Computed values

At the r2SCAN+rVV10 and r2SCAN level, Cd3 Hg1 S4 (P-43m) (remark: signs depend on the cell's orientation) shows a piezoelectric strain coefficient (d14) of 18.4 pC/N.
According to r²SCAN, Al1 In1 P2 (I-42d) has a rms displacement at 298 K (In, c) of 0.094 Å, a rms displacement at 298 K (In, perpendicular to c) of 0.093 Å, a rms displacement at 298 K (Al, c) of 0.086 Å, a rms displacement at 298 K (Al, perpendicular to c) of 0.088 Å, a rms displacement at 298 K (P, c) of 0.085 Å and a rms displacement at 298 K (P, perpendicular to c) of 0.085 Å.
At the HSE06 with spin–orbit coupling level, free carriers (electrons) in As1 Ge1 P1 (P21) shows a highest power factor over relaxation time (300 K) of 8.6 ×10¹⁰ W/(m K² s), a highest power factor over relaxation time (600 K) of 25 ×10¹⁰ W/(m K² s) and a highest power factor over relaxation time (900 K) of 52 ×10¹⁰ W/(m K² s).
At the r2SCAN with spin–orbit coupling level, electrons in Sr3Al2Ge2 (Immm) (remark: The undoped crystal's own electrons and holes change the coefficient by 10 μV/K or more up to 10²¹ per cm³ at 300 K, up to 10²¹ at 600 K and up to 10²¹ at 900 K, and the second set's often at heavier doping and lower temperature too. Those values hang on the overlap, and on giving electrons and holes the same relaxation time. r2SCAN can close a real gap. HSE06 gives these bands no gap) shows a Seebeck coefficient at 600 K (doping 1e+18 per cm³) of -5 μV/K, a Seebeck coefficient at 600 K (doping 1e+19 per cm³) of -5 μV/K, a Seebeck coefficient at 600 K (doping 1e+20 per cm³) of -4 μV/K and a Seebeck coefficient at 600 K (doping 1e+21 per cm³) of -2 μV/K.